non-spin-polarized r2SCAN+rVV10//rev-vdW-DF2 in VASP predicts that the reaction CH3C(CH)C(CH2)CH3* + O* → CH3C(C)C(CH2)CH3* + OH* on the Ru(0001) surface (remark: the same calculation in rev-vdW-DF2 missed its lab check; these minima needn't be the lowest) has a forward E_b with the local minimum just ahead of the TS on the path as initial state of 1.270 eV and an E_TS − E(local minimum just after the TS) of 0.987 eV.
non-spin-polarized r2SCAN+rVV10//rev-vdW-DF2 in VASP predicts that the surface reaction Al(C2H5)3(ads) → Al(C2H5)2(ads) + C2H5(ads) on RhAl(110) (remark: the same calculation in rev-vdW-DF2 missed its lab check; these minima needn't be the lowest) has a forward E_b with the local minimum just ahead of the TS on the path as initial state of 0.083 eV and an E_TS − E(local minimum just after the TS) of 0.128 eV.
non-spin-polarized r2SCAN+rVV10//rev-vdW-DF2 in VASP predicts that the reaction MoO(NH)(OH)* → Mo(NH)(OH)* + O* on β-Mo2N(001) (remark: the same calculation in rev-vdW-DF2 missed its lab check; these minima needn't be the lowest) has a forward E_b with the local minimum just ahead of the TS on the path as initial state of 0.744 eV and an E_TS − E(local minimum just after the TS) of 0.300 eV.
non-spin-polarized r2SCAN+rVV10//rev-vdW-DF2 in VASP predicts that the elementary step CH3CHCHC* → CH2CHCHC* + H* on the IrAl(110) surface (remark: the same calculation in rev-vdW-DF2 missed its lab check; these minima needn't be the lowest) has a forward E_b with the local minimum just ahead of the TS on the path as initial state of 0.555 eV and an E_TS − E(local minimum just after the TS) of 0.678 eV.
non-spin-polarized r2SCAN+rVV10//rev-vdW-DF2 gives the elementary step Al(CH3)2ClF* → Al(CH3)2F* + Cl* on the Al3Ta(110) surface (remark: the same calculation in rev-vdW-DF2 missed its lab check; these minima needn't be the lowest) a forward E_b with the local minimum just ahead of the TS on the path as initial state of 0.722 eV and an E_TS − E(local minimum just after the TS) of 0.092 eV.
non-spin-polarized r2SCAN+rVV10//rev-vdW-DF2 gives the dissociation of adsorbed BO into adsorbed B and O on Mo(321) (remark: the same calculation in rev-vdW-DF2 missed its lab check; these minima needn't be the lowest) a forward E_b with the local minimum just ahead of the TS on the path as initial state of 0.892 eV and an E_TS − E(local minimum just after the TS) of 0.451 eV.
non-spin-polarized r2SCAN+rVV10//rev-vdW-DF2 in VASP gives *BH2 → *BH + *H over Ir(111) (remark: the same calculation in rev-vdW-DF2 missed its lab check; these minima needn't be the lowest) a forward E_b with the local minimum just ahead of the TS on the path as initial state of 0.030 eV and an E_TS − E(local minimum just after the TS) of 0.444 eV.
non-spin-polarized r2SCAN+rVV10//rev-vdW-DF2 in VASP predicts that the elementary step Al(C2H5)Cl2* → Al(C2H5)Cl* + Cl* on the RuAl(100) surface (remark: the same calculation in rev-vdW-DF2 missed its lab check; these minima needn't be the lowest) has a forward E_b with the local minimum just ahead of the TS on the path as initial state of 0.652 eV and an E_TS − E(local minimum just after the TS) of 0.056 eV.